Task: estimate the r²SCAN+rVV10 result for HfZrSe3Te [P3m1].
Answer: density of states N(E) averaged over approximately E_F ± 0.2 eV 0.137 states/eV per atom